Computed values

## (101) surface of α-cristobalite SiO<sub>2</sub> with 4.9 Q³ silanols/nm², band of the antisymmetric deformation of CH3 bonded to N (12 modes per cell) at the reacting site after the step Ge-O-H* + Hf(NMe2)4 → Ge-O-Hf(NMe2)3* + HNMe2 (earlier: GeCl4 binds at O-H and loses Cl as HCl, then H2O replaces the grafted group's Cl with OH, releasing HCl (three times)), 1.6 nm² cell
PBEsol results
remark: such values missed their lab check in r2SCAN+rVV10; the product may have lower forms
harmonic vibrational frequency (intensity-weighted average): 1412 cm-1

## hydroxylated monoclinic HfO2(-111), with 2.3 terminal OH and 2.3 bridging OH per nm², band of the antisymmetric Hf-O stretch of O bonded to two Hf (mixed with the bend of OH bonded to two Hf; one mode per cell) at the reacting site after the step O-H* + HfCp2Cl2 → O-Hf(C5H5)2Cl* + HCl, 1.3 nm² cell
r2SCAN+rVV10 results
remark: such values missed their lab check in r2SCAN+rVV10; the product may have lower forms
ν̃_harm: 744 cm-1